First-principles data

## TiMoGe2Si2 (space group C2)
r2SCAN results
average distance from the Mo site to its 14 nearest neighbors: 2.873 Å